According to r2SCAN+rVV10, the reaction P-O + HCl → P-Cl + H-O of one molecule with one P-O bond in BPSG oxide with atomic ratios B/Si = 3/14 and P/Si = 2/14 (simulation cell Si28B6P4O75) (in the reaction product of one representative 1.56 Å bond between the attacked P, bound to 4 O, and the leaving O, bridging 1 P and 1 Si at 147°) (remark: the glass is a bond-switching model) has a Bader charge of the attacked P of 3.57 e, a Bader charge of the leaving O of -1.48 e, a Bader charge of the molecule's Cl of -0.60 e and a Bader charge of the transferred H of 0.65 e.